short-circuited Rh(111)/Hf<sub>0.5</sub>Zr<sub>0.5</sub>O<sub>2</sub>(111)/Rh(111) capacitor with the film in the ferroelectric Pca2_1 phase, 6 cation planes thick, ordered alloy, fcc Rh strained to fit the film, abrupt single-domain model, polarization counted from cubic fluorite, with 1/2 N added for each outermost cation at its top interface, polarized away from the top interface, at the interface that the polarization points away from by r2SCAN+rVV10 (remark: not checked against measurements) => maximum height of the film's O atoms above its outermost cation plane 1.22 Å
shorted FeCAP made of (001)-oriented Pca21 ZrO<sub>2</sub> and Mo(110) electrodes, 8 cation planes thick, bcc Mo strained to fit the film, abrupt single-domain model, polarization counted from cubic fluorite, with 1/2 O removed and 1/2 F added for each outermost cation at its top interface, polarized toward the top interface, at the interface that the polarization points toward by r2SCAN+rVV10 (remark: not checked against measurements) => maximum height of the film's O atoms above its outermost cation plane 0.84 Å